When the etch step (*O)3SiF + COF2(g) → (*O)2SiF2 + *OCOF (COF2 breaking the Si-O back bond) on α-cristobalite SiO₂(101) slab terminated with F at an areal density of 4.9 nm⁻² (computational cell spanning 1.63 nm² in the surface plane) is calculated with transition-state theory on HSE06-D3(BJ)//r2SCAN+rVV10 with a CCSD(T) cluster correction (remark: r2SCAN+rVV10 missed its lab check on barriers), the log10 of the rate of crossing the barrier in s⁻¹ (from the gas at 1 Torr, per free site, 25 °C) is -33.2, the log10 of the rate of crossing the barrier in s⁻¹ (from the gas at 1 Torr, per free site, 250 °C) is -18.6, the log10 of the rate of crossing the barrier in s⁻¹ (from the gas at 1 Torr, per free site, 600 °C) is -10.7, the log10 of the rate constant of crossing the barrier in s⁻¹ (from the adsorbed state, 25 °C) is -26.3, the log10 of the rate constant of crossing the barrier in s⁻¹ (from the adsorbed state, 250 °C) is -10.5 and the log10 of the rate constant of crossing the barrier in s⁻¹ (from the adsorbed state, 600 °C) is -2.0.